Calculated properties

GaAlP2 in P3m1
functional: GGA-PBEsol
formation energy: -0.48 eV per atom

Au2GaSn2 in Cmc21, -1.2% uniaxial strain along [010]
functional: r²SCAN
length of lattice vector a: 4.307 Å
b-axis lattice constant: 12.87 Å
cell length c: 8.671 Å
mass per unit volume: 9.691 g/cm^3
mean nearest-neighbour (NN) spacing: 2.684 Å
distance from gallium to the closest atom in its first coordination shell: 2.630 Å

Pu2O3 in P-3m1
functional: GGA-PBEsol
bulk modulus K: 153 GPa

cubic Cd3S4Zn in P-43m, #215
functional: vdW-DF3-opt1
calculated band gap: 1.10 eV

cubic LiRhSnTi in F-43m, #216, same cell size and shape as LiZrRhSn
functional: HSE
electron band mass: 4.85 m_e

NiTeBr in C2/m
functional: TPSS
D(E) averaged from about 0.2 eV below to about 0.2 eV above EF: 0.783 states/eV per atom

monoclinic AlAs2In2P in Pm, #6
functional: r²SCAN
formation energy: -0.45 eV per atom

cubic triuranium silicide in Pm-3m, #221
functional: GGA-PBEsol
D(E) averaged from about 0.2 eV below to about 0.2 eV above EF: 2.010 states/eV per atom
average Fermi velocity: 1.770 10⁵ m/s
E − E(Fmmm): 31.24 meV/atom

triclinic C32H22Br2O2 in P-1, #2, pressure: 2 GPa
functional: r²SCAN+D3(BJ)
remark: without LO-TO splitting
maximum zone-center phonon frequency (no LO-TO splitting): 3237 cm⁻¹

monoclinic LaO4W in C2/c, #15
functional: r²SCAN
mass per unit volume: 7.851 g/cm^3
mean nearest-neighbour (NN) spacing: 1.993 Å
length of lattice vector a: 6.995 Å
b-axis lattice constant: 11.62 Å
cell length c: 5.122 Å
β (conventional cell): 128.2 degrees

monoclinic Al9Cu2 in P21/c, #14, +4.5% shear, axes [010] and [100]
functional: r²SCAN
D(E) averaged from about 0.4 eV below to about 0.4 eV above EF: 0.319 states/eV per atom
shear stress component: 1.524 GPa

orthorhombic Au9CuLi2 in Cmmm, #65
functional: SevenNet-l3i5 (machine-learned potential)
lowest q = 0 optical phonon frequency ν_opt (minus sign if imaginary): 51.19 cm⁻¹